Simulation summary

Calculations on a surface Ru atom (bonded to H and 9 Ru; level with the adsorbate-free surface's top heavy atom; one of 2 alike) beside intact adsorbed Ta(NtBu)(NEt2)3 on bare Ru(0001) (coverage 0.63 per nm²) with PBEsol ΔSCF on r²SCAN+rVV10 geometries (remark: its lab check passed, but had no case like this) yield a core-level Ru 3d5/2 binding energy (from the Fermi level, calibrated to one measured line) of 279.69 eV and a core-level Ru 3d5/2 binding-energy shift (relative to the substrate's own line) of -0.30 eV.